DFT results

Within r²SCAN, Bi2 Pd6 Sn1 in I4mm, no. 107 is found to have a bulk modulus B$_{0}$ of 103 GPa.

Within r²SCAN, Ag1 Ge16 Hf15 in Cm, no. 8 is found to have a bulk modulus B$_{0}$ of 131 GPa.

Within r²SCAN, Cu1 In3 Mg4 in P4/mmm, no. 123 is found to have a bulk modulus B$_{0}$ of 52 GPa.

B3 O6 Sb1 in C2, no. 5 was studied in r²SCAN, where its bulk modulus B$_{0}$ equals 57 GPa.

In4Se3S2 in P3m1 was studied in r²SCAN+rVV10, where its bulk modulus B$_{0}$ equals 32 GPa.

Cu2 Hg1 S2 Sn1 Te2 in C2, no. 5 was studied in r²SCAN+rVV10, where its bulk modulus B$_{0}$ equals 61 GPa.

Ga1 Pt1 Tm1 in Pnma, no. 62 was studied in r²SCAN, where its bulk modulus B$_{0}$ equals 130 GPa.

Bi1 Ge1 Tb1 in Cmcm, no. 63 was studied in r²SCAN+rVV10, where its bulk modulus B$_{0}$ equals 71 GPa.

Eu1 Zn5 in P6/mmm, no. 191 was studied in r²SCAN+rVV10, where its bulk modulus B$_{0}$ equals 77 GPa.

Ag1 Cd2 In1 S4 in Cm, no. 8 was studied in r²SCAN+rVV10, where its bulk modulus B$_{0}$ equals 59 GPa.

orthorhombic LaTiO3 in Pnma was studied in r²SCAN+U, where its bulk modulus B$_{0}$ equals 168 GPa.

Within r²SCAN+U, Cr1 O7 Sb1 Tb2 in Imma, no. 74 is found to have a bulk modulus B$_{0}$ of 196 GPa.